According to GFN1-xTB (tight binding), a sheet of WMoSe4 has an average two-dimensional elastic modulus E2D of 90.14 N/m.

At the PBE+D3(BJ) level, ordered W0.75Mo0.25Te0.25Se1.75 (#6) (-3% (001) biaxial strain) shows a computed band gap of 0.00 eV.

At the PW91 level, FeCoB2 (#11) (remark: doubtful: it includes the strain energy of another functional's geometry) shows a formation energy of -0.37 eV/atom.

At the GGA-PBEsol level, ordered Ba0.5Sr0.5HfO3 (#123) (uniaxially strained by +2% along [001], zero transverse strain) (remark: doubtful) shows a harmonic mean of the directional hole effective masses of 1.238 m₀.